crystal  system  functional  remark  result
Ge dangling bond (backed by two O and one Ge) with B in place of the Ge near the interface of GeO2 on Ge(001) (model 2)  depth in a-GeO2 = 1.2 Å, relative to interface 1  TASK  one site in one model; one charge is only metastable; a nearby site is lower; a lower state of another sort isn't counted; the same calculation in HSE06 missed its lab check  ε(+2/+1) − E_VBM, Ge -0.54 eV; ε(+2/0) − E_VBM, Ge -1.00 eV; ε(+1/0) − E_VBM, Ge -1.46 eV
H_i close to the Ge(001)–Al2O3 boundary  interface 2, lower Ge (001) face/Al2O3, 7.0 Å on the Ge side, 2 Ge coordination for charge +1, 1 Ge coordination for charge -1  HSE  one site in one model; this method missed its lab check  ε(+1/-1) − E_VBM, Ge 0.32 eV; distance of the (+1/-1) trap level below E_C of Ge 0.35 eV; ε(+1/-1) − E_VBM, a-Al2O3 2.57 eV; E_c − E(+1/-1), amorphous Al2O3 2.87 eV